Computed values

We ran DFT (r2SCAN) on NaMnPO5 in P-1 and found that its highest spin moment of any atom is 2.597 Bohr magnetons.
We ran HSE06+BSE on antimony trioxide (Sb2O3) in R-3c and found that its median of the energy distribution of optical transitions is 5.639 eV.
We ran DFT (PBEsol) on Rb2K2ZnP2 in R-3m and found that its heat of formation is -0.36 eV per atom.
When lanthanum silver oxide (LaAg2O4) in I4_1/a ((001) in-plane biaxial strain of -1.5%) is calculated with DFT (r2SCAN), the perpendicular strain ε_⊥ along the (001) normal is 1.177 %.
When titanium zirconium nitride (TiZrN2) in C2/m (under uniaxial strain of +0.8% in the [010] direction) is calculated with DFT (r2SCAN), the volume is 10.9 Å^3/atom.
We ran DFT (PBEsol) on Mo6MnFeAl4C4 in Cm (under uniaxial strain of +2.4% in the [010] direction) and found that its net spin moment is 0.14 μB/atom.
We ran BEEF-vdW on tungsten vanadium tin sulfide (WV2SnS8) in P2/m (remark: doubtful: it relaxed to a cell whose proportions differ from the given one's by over 8%) and found that its near-Fermi-level density of states (DOS, window half-width ≈ 0.4 eV) is 0.631 states/eV per atom, its near-E_F spin polarization is 39.13 % and its highest spin moment of any atom is 1.291 Bohr magnetons.
We ran GW (G₀W₀@PBEsol) on C6H2Br2N2O in P2_12_12_1 (pressure: 4 GPa) and found that its theoretical E_g is 3.43 eV.